Simulation summary

[GGA-PBEsol] Ag2GeSiTi2 (Pmn2_1), neutral Si-on-Ag antisite defect (next to 2 Ag, 3 Ge, 1 Si and 6 Ti), cell size N_atoms = 24: electronic DOS in a window of about ±0.4 eV centered on the Fermi energy = 0.633 states/eV per atom
[GGA-PBE] Al2CuTi (Imm2): electronic DOS in a window of about ±0.2 eV centered on the Fermi energy = 0.878 states/eV per atom, mean Fermi velocity ⟨v_F⟩ = 3.286 10⁵ m/s
[GGA-PBEsol] Ag3Se4Ta (P-43m): heat of formation = -0.37 eV/atom
[GGA-PBEsol] (110)-oriented bcc niobium surface, 18.5 Å thick film: electronic DOS in a window of about ±0.2 eV centered on the Fermi energy = 1.353 states/eV per atom
[PBE+D3(BJ)] alpha-titanium trichloride (R-3): heat of formation = -1.72 eV/atom [expt.: formation enthalpy = -172.5 kcal/mol (BiI3 type, 298 K)]
[GGA-PBE] (0001)-oriented CoCu2 surface (P-3m1), 6.3 Å thick film: electronic DOS in a window of about ±0.2 eV centered on the Fermi energy = 1.095 states/eV per atom, spin polarization ratio near the Fermi energy = -67.32 %, max. atomic spin moment m_s = 1.574 μB
[PBE+D3] Ga5Al3As8 (P3m1), neutral Ga vacancy (site 3 of 5), 48-atom cell (remark: doubtful: the moment doesn't fit the electron count, so bands are partly filled on this k-mesh): net spin magnetization integrated over the cell = 0.599 μB, max. atomic spin moment m_s = 0.132 μB
[r²SCAN] (010)-oriented HfO4W surface (Cmmm), 3.5 Å thick film: electronic DOS in a window of about ±0.2 eV centered on the Fermi energy = 0.441 states/eV per atom
[optB88-vdW] molybdenum mononitride (P6_3/mmc), neutral Mo vacancy defect (site 1 of 2), in-plane strain: -0.8% biaxial, plane: (0001), cell size: 32 atoms, μ_Mo at the Mo-rich limit (remark: doubtful: it includes the strain energy of another functional's geometry): defect formation energy = 0.77 eV
[GGA-PBE] B2 CoTi (Pm-3m), (110) surface, 10.5 Å film: electronic DOS in a window of about ±0.2 eV centered on the Fermi energy = 0.844 states/eV per atom, spin polarization ratio near the Fermi energy = 27.41 %, max. atomic spin moment m_s = 0.788 μB
[rev-vdW-DF2] ordered Sb2Se0.5Te2.5 (C2/m), nanosheet, 1L: mean NN distance = 3.013 Å, vertical height h between the lowest and highest atoms = 7.450 Å, lattice parameter along the a axis = 4.234 Å, lattice parameter b = 7.335 Å
[rev-vdW-DF2] HfSeTe (P3m1): atomic volume = 27.4 Å³/atom
[SevenNet-l3i5 (machine-learned potential)] Ga2CO (P3m1): bulk modulus B_0 = 134 GPa
[r²SCAN] (11-20)-oriented Mg2S3SeZn2 surface (P3m1), 9.8 Å thick film: conduction band minimum below the vacuum level = 3.08 eV
[r2SCAN+rVV10] CdNa2Sb2Sr (Pmc2_1), neutral Cd-on-Sr antisite defect, 24-atom supercell, referenced to the pure elements (remark: doubtful: it includes the strain energy of another functional's geometry): defect formation energy = 2.82 eV
[GGA-PBE] In3Al2P5 (I-4m2) (remark: doubtful: it includes the strain energy of another functional's geometry): heat of formation = -0.36 eV/atom
[MACE-MPA-0 (machine-learned potential)] TiNiGe2 (Pmn21), (100) surface, 3.9 Å film: surface energy γ = 1.06 J/m²
[GGA-PBEsol] rock-salt tantalum carbide (Fm-3m): heat of formation = -0.67 eV/atom [expt.: formation enthalpy = -146.5 kJ/mol (298 K)]
[GGA-PBE] (10-10)-oriented wurtzite zinc sulfide surface (P6_3mc), 9.8 Å thick film: conduction band minimum below the vacuum level = 3.59 eV [expt.: ZnS (phase not stated): electron affinity = 3.8 eV]
[GGA-PBE] (111)-oriented yttrium hexaboride surface (Pm-3m), 9.5 Å thick film: mean NN distance = 1.799 Å, vertical distance between the film's topmost and bottommost nuclei = 7.790 Å, min. internuclear distance = 1.610 Å
[GGA-PBE] ordered W0.5Mo0.5O3 (P4mm), Nb incorporated on the Mo sublattice, 1 out of 4: substitution energy = -0.88 eV
[RPBE] calcium cyanamide (R-3m), neutral Ca vacancy defect, 32-atom supercell, referenced to the pure elements (remark: doubtful: it includes the strain energy of another functional's geometry): defect formation energy = 7.43 eV
[HSE] AlCInO (P3m1): calculated band-gap energy = 0.00 eV
[PET-OMAD-S (machine-learned potential)] Ga3As2Sb (C2), (100) surface, 12.4 Å film: surface energy γ = 0.55 J/m²